{"compound": "CaCu₂F₈Pb", "space_group": "I4̄, no. 82", "method": "r2SCAN shifted to the HSE06 gap", "refractive index n (λ → ∞)": 1.59, "high-frequency relative permittivity": 2.54, "refractive index at 589 nm": 1.61, "optical birefringence (λ → ∞)": 0.052, "birefringence Δn at 589 nm": 0.058, "reciprocal dispersive power": 46}
{"compound": "Au₃Ca₄Pd", "space_group": "I4/mmm, no. 139", "method": "DFT (r2SCAN)", "V/N [Å3/atom]": 23.0}
{"compound": "MnRh2Pt", "space_group": "I-4m2", "method": "DFT (r2SCAN)", "density of electronic states at ε_F [per eV per atom]": 0.78}
{"compound": "SbTaZr", "space_group": "I4/mmm, no. 139", "method": "DFT (r2SCAN)", "formation energy per atom [eV per atom]": -0.54}
{"compound": "AuCaGaIn", "space_group": "Cmc2₁, no. 36", "method": "DFT (r2SCAN)", "absolute value of eQV_zz/h at the indium nucleus [MHz]": 69.1, "highest zero-field quadrupole resonance frequency of the In nuclei [MHz]": 10.8, "Ga-site V_zz [×10²¹ V/m²]": 3.98, "asymmetry parameter η of the Ga EFG tensor": 0.61, "absolute value of eQV_zz/h at the gallium nucleus [MHz]": 16.4, "highest zero-field quadrupole resonance frequency of the Ga nuclei [MHz]": 8.71}
{"compound": "Al₅Pd₃Y₂", "space_group": "Ibam, no. 72", "method": "DFT (r2SCAN)", "B_0 [GPa]": 108}
{"compound": "Ga₄Si₂Sr₃", "space_group": "C2/m, no. 12", "method": "DFT (r2SCAN)", "Sr 4d partial density of states at the Fermi level per eV per Sr atom": 0.43, "Ga 4s partial density of states at the Fermi level per eV per Ga atom": 0.016, "Ga 4p partial density of states at the Fermi level per eV per Ga atom": 0.20, "Si 3p partial density of states at the Fermi level per eV per Si atom": 0.16}
{"compound": "CuF₆Zn", "space_group": "P3̄1c, no. 163", "method": "DFT (r2SCAN)", "rigidity modulus [GPa]": 35.1, "Young modulus [GPa]": 86.6, "ν": 0.23, "density [g/cm^3]": 4.53, "incompressibility K [GPa]": 52.7, "elastic anisotropy index Aᵁ": 0.41}
{"compound": "AgMg₈Pd₂", "space_group": "C2/m, no. 12", "method": "DFT (r2SCAN)", "width of the energy range where the principal components of Re ε differ in sign [eV]": 0.00, "average interband ε₂ between 800 and 2500 nm": 27}
{"compound": "Ba₂InPPb", "space_group": "P2₁/m, no. 11", "method": "r2SCAN+rVV10", "V/N [Å3/atom]": 37.0}
{"compound": "CuHf₄Si₃", "space_group": "Pmm2, no. 25", "method": "DFT (r2SCAN)", "rigidity modulus [GPa]": 94.1, "Young modulus [GPa]": 235, "ν": 0.25, "density [g/cm^3]": 10.5, "incompressibility K [GPa]": 156, "elastic anisotropy index Aᵁ": 0.58}
{"compound": "FeV₅W₂", "space_group": "I4/mmm, no. 139", "method": "r2SCAN with spin–orbit coupling", "magnetocrystalline anisotropy constant [MJ/m³]": -2.16, "MAE [meV per magnetic atom]": -0.25}
{"compound": "RhPtCu3", "space_group": "C2/m", "method": "DFT (r2SCAN)", "NN Cu–Cu separation [angstrom]": 2.49, "NN Rh–Rh separation [angstrom]": 2.53, "Rh–Cu nearest-neighbor distance [angstrom]": 2.57, "Pt–Cu nearest-neighbor distance [angstrom]": 2.62}
{"compound": "HfTi2Ni4As4", "space_group": "Pm", "method": "DFT (r2SCAN)", "Bader partial charge averaged over Hf sites [e]": 1.62, "Bader partial charge averaged over Ti sites [e]": 1.44, "Bader partial charge averaged over Ni sites [e]": -0.20, "Bader partial charge averaged over As sites [e]": -0.93}
{"compound": "Ba3UO6", "space_group": "P21/c", "method": "DFT (r2SCAN)", "number of 5p electrons per barium atom in filled states": 5.9, "mean energy of the filled barium 5p states measured from the valence band edge [eV]": -10.71, "number of 6d electrons per uranium atom in filled states": 1.8, "mean energy of the filled uranium 6d states measured from the valence band edge [eV]": -2.67, "number of 5f electrons per uranium atom in filled states": 2.5, "mean energy of the filled uranium 5f states measured from the valence band edge [eV]": -1.52}
{"compound": "Cu₄HfPd", "space_group": "F4̄3m, no. 216", "method": "DFT (r2SCAN)", "remark": "metallic, and in good metals electrons carry most of the heat", "electronic contribution to the thermal conductivity at room temperature (Wiedemann–Franz law) [W/(m·K)]": 36, "B/G ratio": 2.52, "speed of longitudinal sound waves [km s⁻¹]": 4.88, "shear sound velocity [km s⁻¹]": 2.49, "Debye sound velocity v_D [km s⁻¹]": 2.78, "Debye characteristic temperature [K]": 350, "glass limit of κ_lat [W/(m·K)]": 0.98}
{"compound": "COS₂Y₄", "space_group": "P2/m, no. 10", "method": "DFT (r2SCAN)", "number of 4d electrons per yttrium atom in filled states": 1.8, "yttrium 4d band centre (filled states only, Fermi level at zero) [eV]": -3.54, "number of 2p electrons per carbon atom in filled states": 3.4, "carbon 2p band centre (filled states only, Fermi level at zero) [eV]": -2.48, "number of 2p electrons per oxygen atom in filled states": 4.9, "oxygen 2p band centre (filled states only, Fermi level at zero) [eV]": -5.85}
{"compound": "Ba₂GeSe₅Te", "space_group": "Cmc2₁, no. 36", "method": "r2SCAN+rVV10", "density [g/cm^3]": 5.35}
{"compound": "(NH₄)₂C₄O₄ (ammonium squarate)", "space_group": "P2₁/c, no. 14", "method": "r2SCAN+rVV10", "electron effective mass m* [m₀]": 5.80}
{"compound": "C₁₁H₁₁N₉O₃", "space_group": "P1̄, no. 2", "method": "r2SCAN+rVV10", "electron effective mass m* [m₀]": 5.60}
{"compound": "BiIrSc₄", "space_group": "P2₁/m, no. 11", "method": "DFT (r2SCAN)", "volume magnetization μ_0M [T]": 0.10, "spin polarization at the Fermi level [%]": 20}
{"compound": "Bi₆In₂Sr₅", "space_group": "Pbam, no. 55", "method": "r2SCAN+rVV10", "In–Bi nearest-neighbor distance [angstrom]": 2.95, "NN Bi–Bi separation [angstrom]": 3.07, "Sr–Bi nearest-neighbor distance [angstrom]": 3.36}
{"compound": "RuS₈Ti₄", "space_group": "C2/m, no. 12", "method": "DFT (r2SCAN)", "Bader partial charge averaged over Ti sites [e]": 1.77, "Bader partial charge averaged over Ru sites [e]": 0.69, "Bader partial charge averaged over S sites [e]": -0.97}
{"compound": "MnO₈Sn₂Sr₂", "space_group": "C2/m, no. 12", "method": "r2SCAN+U shifted to the HSE06 gap", "refractive index n (λ → ∞)": 1.94, "high-frequency relative permittivity": 3.78, "refractive index at 589 nm": 1.99, "optical birefringence (λ → ∞)": 0.085, "birefringence Δn at 589 nm": 0.103, "reciprocal dispersive power": 25}